First-principles data

At the DFT-PBEsol level, ordered Cs0.5Rb0.5NaCdO2 (C2) shows a D_calc of 4.986 g/cm³, a mean nearest-neighbour (NN) spacing of 2.396 angstrom, an a-axis lattice constant of 7.335 angstrom, a cell parameter along the b axis of 10.20 angstrom, a c-axis lattice parameter of 6.127 angstrom and a lattice angle β of the conventional cell of 126.5 deg.
According to DFT-r2SCAN, Ta8VMo3 (I4mm) has a D_calc of 14.57 g/cm³, a mean nearest-neighbour (NN) spacing of 2.773 angstrom, an a-axis lattice constant of 4.565 angstrom, a c-axis lattice parameter of 19.54 angstrom, an average distance from Mo to its 8 nearest neighbors of 2.774 angstrom and an average distance from V to its 8 nearest neighbors of 2.770 angstrom.
At the DFT-HSE06 level, Sr3MgC8 (Cm) shows a D_calc of 2.994 g/cm³, a mean nearest-neighbour (NN) spacing of 1.692 angstrom, an a-axis lattice constant of 15.26 angstrom, a cell parameter along the b axis of 3.950 angstrom, a c-axis lattice parameter of 7.402 angstrom and a lattice angle β of the conventional cell of 107.6 deg.
According to DFT-r2SCAN, Ca2Y4Au4ZnAgIn6 (Imm2) has a D_calc of 8.412 g/cm³, a mean nearest-neighbour (NN) spacing of 2.924 angstrom, an a-axis lattice constant of 7.702 angstrom, a cell parameter along the b axis of 13.62 angstrom, a c-axis lattice parameter of 7.850 angstrom and an average distance from Ag to its 9 nearest neighbors of 2.944 angstrom.
At the DFT-r2SCAN level, ordered Lu2Zr1.5Ti0.5O7 (R-3m) shows a D_calc of 7.528 g/cm³, a mean nearest-neighbour (NN) spacing of 2.081 angstrom, an a-axis lattice constant of 7.292 angstrom, a c-axis lattice parameter of 17.89 angstrom, an average distance from Ti to its 6 nearest neighbors of 1.959 angstrom and an average distance from Zr to its 6 nearest neighbors of 2.076 angstrom.
At the DFT-r2SCAN level, TaTiNb4Ge4 (P4/m) shows a D_calc of 8.962 g/cm³, a mean nearest-neighbour (NN) spacing of 2.598 angstrom, an a-axis lattice constant of 6.806 angstrom, a c-axis lattice parameter of 3.564 angstrom, an average distance from Ti to its 4 nearest neighbors of 2.623 angstrom and an average distance from Ta to its 4 nearest neighbors of 2.692 angstrom.
At the DFT-PBEsol level, RaNa2SiS4 (I-42m) shows a D_calc of 3.594 g/cm³, a mean nearest-neighbour (NN) spacing of 2.429 angstrom and an average distance from Na to its 2 nearest neighbors of 2.715 angstrom.
At the DFT-r2SCAN level, Pt2Co4NiAl7 (Pm) shows a D_calc of 8.380 g/cm³, a mean nearest-neighbour (NN) spacing of 2.481 angstrom, an a-axis lattice constant of 6.486 angstrom, a cell parameter along the b axis of 2.954 angstrom, a c-axis lattice parameter of 9.121 angstrom and a lattice angle β of the conventional cell of 97.88 deg.
According to DFT-r2SCAN, Cu3NiTeSe3 (R3m) has a D_calc of 6.007 g/cm³, a mean nearest-neighbour (NN) spacing of 2.379 angstrom, an a-axis lattice constant of 7.910 angstrom, a c-axis lattice parameter of 9.396 angstrom, an average distance from Te to its 4 nearest neighbors of 2.551 angstrom and an average distance from Se to its 4 nearest neighbors of 2.361 angstrom.
According to DFT-r2SCAN, ordered CaTa1.5Nb0.5Ru3 (I4mm) has a D_calc of 10.65 g/cm³, a mean nearest-neighbour (NN) spacing of 2.722 angstrom, an a-axis lattice constant of 4.498 angstrom, a c-axis lattice parameter of 20.39 angstrom, an average distance from Nb to its 8 nearest neighbors of 2.703 angstrom and an average distance from Ta to its 8 nearest neighbors of 2.702 angstrom.
At the DFT-r2SCAN level, Ti3Pt4Si4 (Immm) shows a D_calc of 10.33 g/cm³, a mean nearest-neighbour (NN) spacing of 2.442 angstrom, an a-axis lattice constant of 3.894 angstrom, a cell parameter along the b axis of 6.769 angstrom, a c-axis lattice parameter of 12.64 angstrom and an average distance from Ti to its 6 nearest neighbors of 2.793 angstrom.
At the DFT-r2SCAN level, Sc4NiPt3Pd4Zn2Cd2 (Fmm2) shows a D_calc of 10.30 g/cm³, a mean nearest-neighbour (NN) spacing of 2.737 angstrom, an a-axis lattice constant of 8.362 angstrom, a cell parameter along the b axis of 8.414 angstrom, a c-axis lattice parameter of 14.71 angstrom and an average distance from Pt to its 12 nearest neighbors of 2.856 angstrom.